Crystal	Space group	Functional	ion-clamped dielectric constant (r²SCAN)	experimental value
Mo$_{3}$W$_{4}$Te$_{6}$S$_{8}$	R3	r2SCAN	12.44	-
ordered BeTe$_{0.5}$S$_{0.5}$	I$\bar{4}$2d	r2SCAN	6.17	-
CF-type monocalcium aluminate	-	r2SCAN	3.34	-
ScTlTe$_{2}$	R$\bar{3}$m	r2SCAN	10.98	-
CuAg$_{4}$I$_{5}$	I$\bar{4}$	r2SCAN	4.97	-
AlGaBiYO$_{6}$	P2$_{1}$	r2SCAN	4.87	-
tetragonal thallium indium diselenide	I4/mcm	r2SCAN	8.43	-
BeMg$_{4}$Si$_{10}$O$_{25}$	Ccc2	r2SCAN	2.26	-
TaAl$_{2}$LiN$_{4}$	Pmn2$_{1}$	r2SCAN	4.89	-
InZnCdSbTe$_{2}$	Cc	r2SCAN	9.64	-
SnTiF$_{6}$	P1	r2SCAN	2.96	-
CdZnTe2	I-42d	r2SCAN	7.70	-
GaTbF$_{4}$	Cm	r2SCAN	2.83	-
GaBe$_{2}$F$_{7}$	R$\bar{3}$	r2SCAN	1.81	-
ordered Mg$_{0.5}$Cd$_{0.375}$Zn$_{0.125}$Te	P$\bar{4}$	r2SCAN	6.07	-
InGaAlSb3	Imm2	r2SCAN	13.20	-
NaSiB$_{3}$	Pnma	r2SCAN	10.26	-
NaRb$_{2}$SbSe$_{2}$S$_{2}$	Fmm2	r2SCAN	4.16	-
Pt$_{3}$Zn$_{2}$O$_{8}$	R3m	r2SCAN	5.49	-
cubic boron phosphide	-	r2SCAN	8.74	electronic permittivity = 8.2 (zinc-blende)
CaAlB3O7	Pc	r2SCAN	2.95	-
Si$_{29}$C$_{31}$	Cm	r2SCAN	6.67	-
lanthanum niobate (LaNbO$_{4}$)	Cmc2$_{1}$	r2SCAN	5.01	-
CdAg$_{2}$GeTe$_{4}$	I$\bar{4}$2m	r2SCAN	12.05	-